First-principles data

According to r²SCAN+rVV10, LaPdBr in P-3m1, trigonal has an electron DOS mass m_de of 11 m₀, an effective DOS N_c (T = 300 K) of 8.9e+20 per cm³, an energy separation to the next conduction band of 0.05 eV, a m_h of 2.0 m₀, a density of states effective mass of holes of 8.4 m₀ and an effective valence band density of states (300 K) of 6.1e+20 per cm³.

At the r²SCAN+U level, RbBa2V2F11 in I4/mmm, tetragonal shows an electron DOS mass m_de of 15 m₀, an effective DOS N_c (T = 300 K) of 1.5e+21 per cm³, a separation between the lowest conduction band and the next one of the same spin of 1.23 eV, a density of states effective mass of holes of 49 m₀, an effective valence band density of states (300 K) of 8.7e+21 per cm³ and an energy offset ΔE to the next same-spin valence band of 0.00 eV.

At the r²SCAN+U+rVV10 level, Rb2CrBrCl3 in Aea2, orthorhombic shows an electron DOS mass m_de of 4.7 m₀, an effective DOS N_c (T = 300 K) of 2.6e+20 per cm³, a separation between the lowest conduction band and the next one of the same spin of 0.00 eV, an energy separation to the opposite-spin conduction band minimum of 1.88 eV, a m_h of 1.5 m₀ and a density of states effective mass of holes of 4.8 m₀.

At the r²SCAN+U+rVV10 level, WHBr6 in P-1, triclinic shows an electron DOS mass m_de of 2.4 m₀, an effective DOS N_c (T = 300 K) of 9.5e+19 per cm³, a separation between the lowest conduction band and the next one of the same spin of 0.12 eV, a m_h of 3.0 m₀, a density of states effective mass of holes of 4.5 m₀ and an effective valence band density of states (300 K) of 2.4e+20 per cm³.

At the r²SCAN+rVV10 level, AcPtBr in P-3m1, trigonal shows an electron DOS mass m_de of 2.6 m₀, an effective DOS N_c (T = 300 K) of 1.1e+20 per cm³, an energy separation to the next conduction band of 0.20 eV, a m_h of 1.5 m₀, a density of states effective mass of holes of 8.0 m₀ and an effective valence band density of states (300 K) of 5.7e+20 per cm³.

At the r²SCAN+rVV10 level, KCa2Cd2Sb3 in Pnma, orthorhombic shows an electron DOS mass m_de of 0.37 m₀, an effective DOS N_c (T = 300 K) of 5.6e+18 per cm³, an energy separation to the next conduction band of 0.43 eV, a m_h of 0.48 m₀, a density of states effective mass of holes of 0.64 m₀ and an effective valence band density of states (300 K) of 1.3e+19 per cm³.

According to r²SCAN+U, Na9Co2O7 in Pca21, orthorhombic has an electron DOS mass m_de of 15 m₀, an effective DOS N_c (T = 300 K) of 1.4e+21 per cm³, a separation between the lowest conduction band and the next one of the same spin of 0.00 eV, a m_h of 49 m₀, a density of states effective mass of holes of 17 m₀ and an effective valence band density of states (300 K) of 1.7e+21 per cm³.

At the r²SCAN+rVV10 level, FrNdZnSe3 in Cmcm shows an electron DOS mass m_de of 0.46 m₀, an effective DOS N_c (T = 300 K) of 7.9e+18 per cm³, an energy separation to the next conduction band of 0.38 eV, a m_h of 0.77 m₀, a density of states effective mass of holes of 1.4 m₀ and an effective valence band density of states (300 K) of 4.2e+19 per cm³.